First-principles data

[HSE06] N dangling bond (backed by two Si) with added H near the interface of nitrided SiO2 on Si0.75Ge0.25(110) strained to Si, 0.2 Å from interface 2 on the Si₀.₇₅Ge₀.₂₅ side (remark: one site in one model; shallow levels aren't counted; a lower structure may be missing): lowest-energy charge state over the entire Si₀.₇₅Ge₀.₂₅ bandgap = 0.00 e
[HISS] Si dangling bond (backed by two Si and one Ge) with added F near the interface of HfO2/SiO2 on Si0.75Ge0.25(001) strained to Si, 0.5 Å into Si₀.₇₅Ge₀.₂₅ from interface 1 (top (001) face of Si₀.₇₅Ge₀.₂₅, in contact with SiO₂) (remark: one site in one model; shallow levels aren't counted; a lower structure may be missing): lowest-energy charge state over the entire Si₀.₇₅Ge₀.₂₅ bandgap = 0.00 e